Computed values

crystal; system; theory; remark; result
wurtzite AlN; Ca-Zn pair (CaAl–ZnAl), charge +1, spin 3/2, about Cs symmetry, nucleus: N with 2 Al at 1.86 Å, 1 Zn at 2.07 Å and 1 Ca at 2.19 Å, 3.74 Å from the atom with the most spin; HSE06; "a state with opposed spins is lower; the ground state is unsure"; "principal ¹⁴N hyperfine value (smallest in size) -3.75 MHz; principal ¹⁴N hyperfine value (middle in size) -4.53 MHz; principal ¹⁴N hyperfine value (largest in size) 27.8 MHz; core-polarization part of the isotropic ¹⁴N hyperfine coupling -10.9 MHz"
elementary step Al(C2H5)2(Cp)* -> Al(C₂H₅)₂* + (Cp)* on the Al/Co-terminated CoAl(110) slab; -; harmonic transition-state theory on rev-vdW-DF2; "this method missed its lab check on barriers; an adsorbate's ring lies on the surface, and has nearly left its metal; the program warned about an electronic state; no saddle was found on the path"; "log10 of the forward rate constant in s⁻¹ (200 °C) 9.2; log10 of the forward rate constant in s⁻¹ (300 °C) 10.3; log10 of the forward rate constant in s⁻¹ (400 °C) 11.1"